Calculated properties

Pb4S3Te (space group Amm2, no. 38) / r2SCAN / unit-cell edge length a 4.319 angstrom / unit-cell parameter b 12.25 angstrom / unit-cell edge length c 8.754 angstrom / theoretical density 7.549 g cm⁻³ / mean nearest-neighbor separation 2.944 angstrom
tetragonal SrZrO3 (space group I4/mcm), at 3 GPa / r2SCAN / unit-cell edge length a 5.736 angstrom / unit-cell edge length c 8.331 angstrom / theoretical density 5.497 g cm⁻³ / mean nearest-neighbor separation 2.186 angstrom; vs experiment: SrZrO3 (tetragonal perovskite, I4/mcm) at ambient pressure: density = 5.3 g/cm³ (1173 K, theoretical density); SrZrO3 (tetragonal, I4/mcm) at ambient pressure: a = 5.85, c = 8.295 Å (high-temperature form, above 900 C)
Fe5Ni6Si (space group C2/m, no. 12) / r2SCAN / unit-cell edge length a 12.24 angstrom / unit-cell parameter b 5.066 angstrom / unit-cell edge length c 4.301 angstrom / theoretical density 8.214 g cm⁻³ / mean nearest-neighbor separation 2.448 angstrom / β (conventional cell) 91.10 degrees
Ga5N3P2 (space group R3m, no. 160) / r2SCAN / unit-cell edge length a 3.449 angstrom / unit-cell edge length c 42.75 angstrom / theoretical density 5.120 g cm⁻³ / mean nearest-neighbor separation 2.047 angstrom
C6F2N4S2 (space group P21/c), at 6 GPa / HSE06+D3 / unit-cell edge length a 3.370 angstrom / unit-cell parameter b 7.258 angstrom / unit-cell edge length c 13.33 angstrom / theoretical density 2.404 g cm⁻³ / mean nearest-neighbor separation 1.370 angstrom / mean first-shell distance at the F site 1.325 angstrom
Pt2Co3Ni2Al7 (space group P2/m, no. 10) / PBEsol / unit-cell edge length a 6.501 angstrom / unit-cell parameter b 2.940 angstrom / unit-cell edge length c 9.096 angstrom / theoretical density 8.416 g cm⁻³ / mean nearest-neighbor separation 2.481 angstrom / β (conventional cell) 97.58 degrees
Hf2Ni3CuGa2 (space group P3m1, no. 156), +0.75% strain applied along the [0001] axis / r2SCAN / unit-cell edge length a 4.063 angstrom / unit-cell edge length c 8.017 angstrom / theoretical density 10.67 g cm⁻³ / mean nearest-neighbor separation 2.491 angstrom / shortest Ni nearest-neighbour distance 2.403 angstrom / longest Ni–neighbour distance in the first coordination sphere 2.732 angstrom
AuSb3O6 (space group P2/m, no. 10) / PBEsol / unit-cell edge length a 4.003 angstrom / unit-cell parameter b 5.486 angstrom / unit-cell edge length c 6.820 angstrom / theoretical density 7.389 g cm⁻³ / mean nearest-neighbor separation 2.090 angstrom / β (conventional cell) 98.95 degrees
Tl2O (space group R-3m, no. 166) / r2SCAN+D3(BJ) / unit-cell edge length a 3.521 angstrom / unit-cell edge length c 38.36 angstrom / theoretical density 10.27 g cm⁻³ / mean nearest-neighbor separation 2.532 angstrom / shortest Tl nearest-neighbour distance 2.531 angstrom / longest Tl–neighbour distance in the first coordination sphere 2.535 angstrom; vs experiment: a = 3.516, c = 37.84 Å (anti-CdI2 polytype, rhombohedral), density = 10.36 g/cm³ (rhombohedral)
TiNi5 (space group Cmmm), +1.5% biaxial strain in the (001) plane / r2SCAN / unit-cell edge length a 3.583 angstrom / unit-cell parameter b 10.72 angstrom / unit-cell edge length c 3.496 angstrom / theoretical density 8.439 g cm⁻³ / mean nearest-neighbor separation 2.481 angstrom / shortest Ti nearest-neighbour distance 2.503 angstrom
Cs2YScSe4 (space group P-3m1, no. 164), (11-20) plane strained biaxially by +3.6% / HSE06 / unit-cell edge length a 4.239 angstrom / unit-cell edge length c 17.15 angstrom / theoretical density 4.582 g cm⁻³ / mean nearest-neighbor separation 3.037 angstrom / shortest Sc nearest-neighbour distance 2.783 angstrom / longest Sc–neighbour distance in the first coordination sphere 2.869 angstrom
InGa3N3Sb (space group Cm), -2.4% biaxial strain in the (001) plane / r2SCAN / unit-cell edge length a 14.73 angstrom / unit-cell parameter b 3.328 angstrom / unit-cell edge length c 6.381 angstrom / theoretical density 5.537 g cm⁻³ / mean nearest-neighbor separation 2.013 angstrom / shortest In nearest-neighbour distance 2.156 angstrom
Ta4AuC2As (space group P-6m2, no. 187), (0001) plane strained biaxially by -1.6% / r2SCAN / unit-cell edge length a 3.208 angstrom / unit-cell edge length c 12.83 angstrom / theoretical density 14.81 g cm⁻³ / mean nearest-neighbor separation 2.326 angstrom / shortest Ta nearest-neighbour distance 2.169 angstrom / longest Ta–neighbour distance in the first coordination sphere 2.208 angstrom
Mg2RuCu (space group P4/mmm, no. 123), (110) plane strained biaxially by +3% / r2SCAN / unit-cell edge length a 4.182 angstrom / unit-cell edge length c 3.525 angstrom / theoretical density 5.751 g cm⁻³ / mean nearest-neighbor separation 2.735 angstrom / shortest Ru nearest-neighbour distance 2.735 angstrom / longest Ru–neighbour distance in the first coordination sphere 3.033 angstrom
NbMoS4 (space group R3m, no. 160) / r2SCAN+D3(BJ) / unit-cell edge length a 3.254 angstrom / unit-cell edge length c 36.23 angstrom / theoretical density 4.756 g cm⁻³ / mean nearest-neighbor separation 2.435 angstrom / shortest Mo nearest-neighbour distance 2.418 angstrom / longest Mo–neighbour distance in the first coordination sphere 2.419 angstrom
Li2CdGeSe2Te2 (space group Fmm2, no. 42) / r2SCAN / unit-cell edge length a 8.420 angstrom / unit-cell parameter b 8.734 angstrom / unit-cell edge length c 12.05 angstrom / theoretical density 4.587 g cm⁻³ / mean nearest-neighbor separation 2.515 angstrom